Computed values

1. strontium tin telluride (SrSnTe2) (P4/mmm): DFT-HSE06 calculated band gap 0.72 eV
2. Mg5Pt intermetallic (Cmcm): DFT-r2SCAN unscreened plasma energy of free electrons 5.67 eV, least unscreened plasma energy over polarisations 5.28 eV, lowest plasmon 10.51 eV, plasmonic quality −ε1/ε2 at 633 nm 1.9, sunlight absorbed by an opaque piece 17 %, daylight through a 10 nm film 29 %
3. NbV4Mn5 (P4/mmm): DFT-r2SCAN (remark: metallic, and in good metals electrons carry most of the heat) bulk over shear modulus 1.32, longitudinal sound speed 5.51 km/s, transverse sound speed 3.39 km/s, mean sound speed 3.74 km/s, Debye temperature 465 K, minimum lattice thermal conductivity 1.2 W/(m K)
4. rubidium calcium zinc fluoride (Rb3CaZn2F9) (P-3m1): DFT-r2SCAN nearest neighbours (Zn–F) 2.03 Å, nearest neighbours (Ca–F) 2.22 Å, nearest neighbours (Rb–F) 2.94 Å